clean (0001) surface of ruthenium, HfCl4 adsorbed on a full inhibitor layer of C6H6 (bound by C6H6 → C6H6*; 2.5 per nm²), less one molecule per cell,, 1.57 nm² periodic slab model by transition-state theory on r²SCAN+rVV10 (remark: not checked against measurements; the inhibitors move aside, over an unknown barrier; with estimated vibrations) -> Arrhenius activation energy of molecular desorption at 250 °C 2.69 eV, base-10 logarithm of the Arrhenius A factor for non-dissociative desorption in s⁻¹ at 250 °C 17.0, log10 of the first-order rate constant for molecular desorption in s⁻¹ at 150 °C -15.1, log10 of the first-order rate constant for molecular desorption in s⁻¹ at 250 °C -9.0, log10 of the first-order rate constant for molecular desorption in s⁻¹ at 350 °C -4.8
amorphous SiO2 with 4.1×10¹⁴ OH/cm², (2,4-dimethylpentadienyl)(ethylcyclopentadienyl)ruthenium adsorbed on a full inhibitor layer of trimethoxy(propyl)silane (bound by Si(nPr)(OMe)3 + H* → SiC5H13O2* + CH4O; 2.8 per nm²), less one molecule per cell,, 1.45 nm² periodic slab model by transition-state theory on r²SCAN+rVV10 (remark: not checked against measurements; one patch of a glass that a learned potential made; the slab has a lower form; with estimated vibrations) -> Arrhenius activation energy of molecular desorption at 250 °C 0.81 eV, base-10 logarithm of the Arrhenius A factor for non-dissociative desorption in s⁻¹ at 250 °C 18.9, log10 of the first-order rate constant for molecular desorption in s⁻¹ at 150 °C 9.2, log10 of the first-order rate constant for molecular desorption in s⁻¹ at 250 °C 11.1, log10 of the first-order rate constant for molecular desorption in s⁻¹ at 350 °C 12.3
amorphous Al2O3 with 7.2×10¹⁴ OH/cm², MoCl5 adsorbed on a full inhibitor layer of acetic acid (bound by AcOH + OH* → C2H3O2* + H2O; 5.4 per nm²), less one molecule per cell,, 1.11 nm² periodic slab model by transition-state theory on optB88-vdW//r²SCAN+rVV10 (remark: not checked against measurements; one patch of a glass that a learned potential made; the reference layer relaxed to a lower form; the slab has a lower form; with estimated vibrations) -> Arrhenius activation energy of molecular desorption at 400 °C 1.21 eV, log10 of the first-order rate constant for molecular desorption in s⁻¹ at 250 °C 7.7, log10 of the first-order rate constant for molecular desorption in s⁻¹ at 400 °C 10.3, log10 of the first-order rate constant for molecular desorption in s⁻¹ at 550 °C 12.0
NH2/NH-terminated amorphous Si3N4 (4.3 NH2/nm², 4.3 NH/nm²), MoO2Br2 adsorbed on a full inhibitor layer of acetic acid (bound by AcOH + NH2* → C2H3O2* + NH3; 4.3 per nm²), 1.16 nm² periodic slab model by transition-state theory on HSE06-D3(BJ)//r²SCAN+rVV10 (remark: not checked against measurements; one patch of a glass that a learned potential made; the slab has a lower form; with estimated vibrations) -> Arrhenius activation energy of molecular desorption at 400 °C 1.15 eV, log10 of the first-order rate constant for molecular desorption in s⁻¹ at 250 °C 6.6, log10 of the first-order rate constant for molecular desorption in s⁻¹ at 400 °C 9.1, log10 of the first-order rate constant for molecular desorption in s⁻¹ at 550 °C 10.6
amorphous HfO2 with 6.7×10¹⁴ OH/cm², butanal adsorbed, 1.19 nm² periodic slab model by transition-state theory on optB88-vdW//r²SCAN+rVV10 (remark: not checked against measurements; one patch of a glass that a learned potential made) -> Arrhenius activation energy of molecular desorption at 250 °C 1.12 eV, log10 of the first-order rate constant for molecular desorption in s⁻¹ at 150 °C 4.4, log10 of the first-order rate constant for molecular desorption in s⁻¹ at 250 °C 7.0, log10 of the first-order rate constant for molecular desorption in s⁻¹ at 350 °C 8.7, log10 of the first-order rate constant for molecular desorption in s⁻¹ at 450 °C 9.9
clean (110) surface of tungsten, MoCl5 adsorbed on a full inhibitor layer of dichlorodimethylsilane (bound by SiMe2Cl2 → SiC2H6* + 2 Cl*; 2.0 per nm²), 1.48 nm² periodic slab model by transition-state theory on rev-vdW-DF2//r²SCAN+rVV10 (remark: not checked against measurements; the inhibitors move aside, over an unknown barrier; with estimated vibrations) -> Arrhenius activation energy of molecular desorption at 400 °C 2.08 eV, log10 of the first-order rate constant for molecular desorption in s⁻¹ at 250 °C -1.4, log10 of the first-order rate constant for molecular desorption in s⁻¹ at 400 °C 3.1, log10 of the first-order rate constant for molecular desorption in s⁻¹ at 550 °C 5.9
clean TiN(100), tetrakis(dimethylamido)zirconium adsorbed on a full inhibitor layer of bis(dimethylamino)dimethylsilane (bound by SiMe2(NMe2)2 → SiC4H12N* + C2H6N*; 1.1 per nm²), less one molecule per cell,, 1.78 nm² periodic slab model by transition-state theory on r²SCAN+rVV10 (remark: not checked against measurements; its electronic state is in doubt; with estimated vibrations) -> Arrhenius activation energy of molecular desorption at 250 °C 3.26 eV, base-10 logarithm of the Arrhenius A factor for non-dissociative desorption in s⁻¹ at 250 °C 24.6, log10 of the first-order rate constant for molecular desorption in s⁻¹ at 150 °C -14.2, log10 of the first-order rate constant for molecular desorption in s⁻¹ at 250 °C -6.8, log10 of the first-order rate constant for molecular desorption in s⁻¹ at 350 °C -1.7
amorphous Ta2O5 with 4.7×10¹⁴ OH/cm², HfCl4 adsorbed on a full inhibitor layer of acetylacetone (enol) (bound by Hacac + OH* → C5H7O2* + H2O; 3.1 per nm²), less one molecule per cell,, 1.27 nm² periodic slab model by transition-state theory on optB88-vdW//r²SCAN+rVV10 (remark: not checked against measurements; one patch of a glass that a learned potential made; the slab has a lower form; with estimated vibrations) -> Arrhenius activation energy of molecular desorption at 250 °C 2.52 eV, log10 of the first-order rate constant for molecular desorption in s⁻¹ at 150 °C -12.5, log10 of the first-order rate constant for molecular desorption in s⁻¹ at 250 °C -6.8, log10 of the first-order rate constant for molecular desorption in s⁻¹ at 350 °C -2.9
clean (110) surface of molybdenum, MoCl5 adsorbed on a full inhibitor layer of 1-hexyne (bound by BuCCH → C6H9* + ½ H2; 5.9 per nm²), less one molecule per cell,, 1.54 nm² periodic slab model by transition-state theory on optB88-vdW//r²SCAN+rVV10 (remark: not checked against measurements; it binds more strongly between the inhibitors; the adsorbed precursor is ionized, so this holds only at about one per cell; with estimated vibrations) -> Arrhenius activation energy of molecular desorption at 400 °C 1.20 eV, log10 of the first-order rate constant for molecular desorption in s⁻¹ at 250 °C 5.2, log10 of the first-order rate constant for molecular desorption in s⁻¹ at 400 °C 7.8, log10 of the first-order rate constant for molecular desorption in s⁻¹ at 550 °C 9.5
bare Cu(111), TaCl5 adsorbed on a full inhibitor layer of butanethiol (bound by BuSH → C4H9S* + ½ H2; 6.1 per nm²), less one molecule per cell,, 1.48 nm² cell by transition-state theory on rev-vdW-DF2//r²SCAN+rVV10 (remark: not checked against measurements; with estimated vibrations) -> Arrhenius activation energy of molecular desorption at 400 °C 0.49 eV, log10 of the first-order rate constant for molecular desorption in s⁻¹ at 250 °C 11.9, log10 of the first-order rate constant for molecular desorption in s⁻¹ at 400 °C 13.0